Simulation summary

We ran r2SCAN+rVV10 on AcAsS3 (Pna21) and found that its principal component of the electric field gradient at the actinium site is -10.1 ×10²¹ V/m², its asymmetry parameter η of the Ac EFG tensor is 0.54, its principal component of the electric field gradient at the arsenic site is -12.5 ×10²¹ V/m², its asymmetry parameter η of the As EFG tensor is 0.27, its unsigned quadrupole coupling constant (QCC) of As is 93.7 MHz and its max. NQR freq. (As) is 47.4 MHz.
When RbAmO2 (P6_3/mmc) is calculated with r²SCAN, the R at λ = 450 nm is 14 %, the R at λ = 550 nm is 15 %, the R at λ = 633 nm is 15 % and the R at λ = 650 nm is 14 %.